CuTi₂ (space group I4/mmm, No. 139) was studied in phonons alone in r²SCAN, at 300 K, where its electron mean free path λ at room temperature (r2SCAN) equals 7.2 nm.
Within DFT-r2SCAN, BeCdSe₂ (space group I4̄2d, No. 122) (temperature: 300) is found to have a κL,c(300 K) from DFT (r2SCAN) + phonon BTE of 6.29 W/(m K).
Within DFT-PBEsol, a (112)-oriented surface of In₄Au₃La (space group P4/mmm, No. 123) is found to have an E_surf of 0.8 J m⁻².
Within DFT-r2SCAN, a (101̄4)-oriented surface of Hf₃Y₂N₄ (space group P3̄m1, No. 164) is found to have a workfunction of 2.3 eV.
Within DFT-r2SCAN, SrOsSi (space group P4/nmm) is found to have a square root of the Fermi-surface average of v_F² of 3.24 10⁵ m/s, an unscreened plasma frequency along a of 2.47 eV, a plasma frequency along the b axis of 2.47 eV and a c-axis plasma frequency of 0.68 eV.
NaCl-type barium oxide (temperature: 300, carriers: electrons, doping: 19) was studied in DFT-r2SCAN, where its AMSET peak σS² along the most favourable axis divided by σS² along the least favourable axis at equal n-type doping and 300 K equals 1.0, its maximum n-type thermoelectric figure of merit at room temperature for an assumed κL equals 0.34, its deformation potential Ξ of the conduction band equals 3.4 eV, its electronic dielectric constant supplied to AMSET equals 3.9 and its static permittivity entered in the AMSET transport calculation equals 70.9.
Hf2Zr2O (space group P4/mmm) was studied in DFT-PBEsol, where its heat of formation equals -1.1 eV/atom.
Within DFT-r2SCAN, YCoGa3Ge (space group I4mm) is found to have a photon-energy span of the hyperbolic band of 0.00 eV, a CIELAB chroma of 2, a color coordinate L* of 78, a colour coordinate a* of 1, a CIELAB b* of 1 and a minimum plasma frequency over polarization directions of 1.81 eV.
Within G0W0 from r²SCAN (with r²SCAN's spin-orbit coupling added), SnSc₂Te₄ (space group C2/m, No. 12) is found to have a calculated G0W0+SOC direct band gap of 1.54 eV and a calculated minimum direct gap minus fundamental gap from G0W0 with spin-orbit coupling of 0.09 eV.
SrZn2O3 (space group Pmn21) was studied in DFT-r2SCAN, where its ε∞ equals 3.96, its minimum optical phonon frequency at q = 0 equals 69 cm^-1, its max. Gamma-point phonon frequency (incl. LO/TO splitting) equals 621 cm^-1 and its average polar-mode frequency ⟨ω⟩ equals 239 cm^-1.
MgIr2Sn2 (space group P-3m1) was studied in optB86b-vdW, where its heat of formation equals -0.3 eV/atom.
Within DFT-r2SCAN, alpha-boron suboxide is found to have a BTE-calculated LTC along the a axis at room temperature using r2SCAN of 269.16 W/(m K), a b-axis lattice thermal conductivity at room temperature from the Boltzmann transport equation with r2SCAN of 269.16 W/(m K), a κL,c(300 K) from DFT (r2SCAN) + phonon BTE of 200.44 W/(m K), a phonon mean free path at 50% cumulative lattice thermal conductivity at room temperature (BTE, r2SCAN) of 733.8 nm, an average lattice thermal conductivity κL at room temperature without isotope scattering (Boltzmann transport equation, r2SCAN) of 282.98 W/(m K) and a relative weight of four-phonon processes in the scattering of heat-conducting phonons at room temperature (r2SCAN Boltzmann transport) of 0.9 %.
vanadium disulfide (space group P6̄m2, No. 187) was studied in r²SCAN+rVV10 (remark: the magnetic order is undecided), where its largest local moment equals 0.92 μB, its saturation magnetization equals 0.00 T and its energy change from FM to the most stable non-FM ordering equals -1 meV per magnetic atom.
Within r²SCAN with independent particles and HSE06's gap, where absorption reaches 1 per μm, Ga₂PbO₅ (space group Cmcm, No. 63) (gap: HSE06, wavelength: 589, thickness: 500) (remark: by direct transitions alone, 0.69 eV above the indirect gap) is found to have a photon energy at α = 1 × 10⁴ cm⁻¹ of 3.02 eV.
TlAs₃O₈ (space group C2/c, No. 15) was studied in DFT-HSE06, where its calculated smallest direct gap equals 5.09 eV, its calculated band-gap energy (incl. SOC) equals 5.08 eV, its calculated density equals 5.28 g cm⁻³ and its energy above the lowest-energy combination of other phases equals -17 meV/atom.
ordered SrSe₀.₅S₀.₅ (space group R3̄m, No. 166) was studied in r²SCAN's bands fitted to HSE06's (with spin-orbit coupling), where its Eg used (HSE06+SOC) equals 3.05 eV.